Computed values

Calculations on IrSn3S in C2/c with HSE06 with spin-orbit coupling yield an Eg (HSE06+SOC) of 0.53 eV and a signed inversion gap at the HSE06 level (positive if normal, negative if inverted) of 0.59 eV.